Computed values

Within r2SCAN meta-GGA, Al2ZnPt2 (P4/mbm, #127) is found to have a distance between the nearest platinum and aluminum atoms of 2.54 angstrom and a distance between the nearest platinum and zinc atoms of 2.73 angstrom.
PdCd2Br8 (C2/m, #12) was studied in r2SCAN+rVV10 shifted to the HSE06 gap, where its zero-frequency electronic refractive index equals 2.67, its high-frequency dielectric constant ε∞ equals 7.12, its RI at 589 nm equals 3.89, its birefringence in the long-wavelength limit equals 0.645, its refractive-index anisotropy at 589 nm equals 1.919 and its photon energy at which the direct absorption coefficient reaches 1 μm⁻¹ equals 1.74 eV.